Simulation summary

formula, symmetry, theory, result, observed
GeBr2, Pnnm, r2SCAN, lightest principal electron mass 0.27 m0; largest principal value of the conduction-band effective mass tensor 1.06 m0; electron effective mass for density of states calculations 1.08 m0; splitting between the lowest and next conduction bands at the conduction band minimum 0.00 eV; smallest splitting between the lowest and next conduction bands near the conduction band minimum 0.00 eV; hole effective mass in the lightest direction 0.54 m0, -
orthorhombic Cs4Rb2O6, "Immm, #71", HSE06, calculated minimum vertical gap between the valence and conduction bands 3.22 eV, -
tetragonal LaPO4, "I-42m, #121", r2SCAN, net spin moment 0.0 μB/atom, -
Bi2Te3-type In2Te3, -, rev-vdW-DF2, calculated band-gap energy 0.0 eV, "In2Te3 (F-43m): band gap = 1.04 eV (298 K, indirect)"
hexagonal Ga2CaP2, "P63/mmc, #194", r2SCAN, D_calc 3.83 g/cm^3; energy relative to the most stable decomposition products -34 meV per atom; cohesion energy 3.72 eV atom⁻¹, "density = 3.853 g/cm³ (hexagonal, single crystal, 200 K, X-ray density)"
tetragonal BaNa2SbH, "P4/mbm, #127", r²SCAN+rVV10, calculated band-gap energy 0.2 eV, -
CaSbBr, P4/nmm, r²SCAN+rVV10, "hyperbolic window width ΔE 2.15 eV; CIE 1976 a,b chroma 29; lightness in CIE L*a*b* colour space 79; redness (a*) 1; b* component in CIE L*a*b* color space 29; lowest plasma energy ħω_p over all polarisations 0.21 eV", -
orthorhombic GaPd2, "Pnma, #62", "a learned potential, Reuss's bound at 300 K, on a structure that the potential relaxed and DFT didn't", Reuss-averaged bulk modulus BR at 300 K (ML potential) 165.9 GPa, -
rhombohedral PbPd4Mg2Si, "R-3m, #166", r2SCAN, net spin moment 0.0 μB/atom, -
orthorhombic AlBeTi2B, "Pmma, #51", r2SCAN, net spin moment 0.0 μB/atom, -
orthorhombic Nb2BiCsO7, "Pmc21, #26", HSE06, calculated minimum vertical gap between the valence and conduction bands 4.11 eV; calculated Eg^SOC 4.00 eV; D_calc 6.15 g/cm^3; energy relative to the most stable decomposition products 0 meV per atom, -
tetragonal Sn2InI5, "I4/mcm, #140", "PBEsol, on the structure from r²SCAN+rVV10, of the electrons alone", index of refraction (GGA-PBEsol) 2.983; birefringence Δn calculated with PBEsol 0.275, -